TiCoAl2 in P4/mmm
functional: DFT (PBEsol)
ΔEf: -0.51 eV/atom

La4SnPTe2 in P2/m
functional: SevenNet-0 (machine-learned potential)
ΔEf: -1.45 eV/atom

C12Cl8N4S2 in C2/m
functional: SevenNet-l3i5 (machine-learned potential)
remark: doubtful: it includes the strain energy of another functional's geometry
ΔEf: 0.23 eV/atom

Sc2BiSbO6 in R3
functional: LAK
remark: doubtful: it includes the strain energy of another functional's geometry
ΔEf: -2.62 eV/atom

K2SiBr6 in I4/m
functional: PET-OMat-S+D3(BJ) (machine-learned potential)
ΔEf: -1.45 eV/atom

Li2MgSn in F-43m
functional: SevenNet-0 (machine-learned potential)
ΔEf: -0.34 eV/atom

PtCuPS2 in Cmc21
functional: DFT (r2SCAN)
ΔEf: -0.56 eV/atom

Y2SbTe in Fd-3m
functional: DFT (PBEsol)
ΔEf: -1.33 eV/atom

Cd3HgSeTe3 in P3m1
functional: hybrid DFT (HSE06)
ΔEf: -0.54 eV/atom

Cs2KHSe2O8 in C2/m
functional: MACE-MPA-0 (machine-learned potential)
ΔEf: -1.43 eV/atom

SrAu2GeS2Se2 in P21212, P21212 atomic arrangement with 46% mixed pairs
functional: SevenNet-0 (machine-learned potential)
remark: doubtful: it relaxed to a cell whose proportions differ from the given one's by over 8%
ΔEf: -0.71 eV/atom

TiW3S7Se in P3m1
functional: DFT-LDA
remark: doubtful: it includes the strain energy of another functional's geometry
ΔEf: -1.10 eV/atom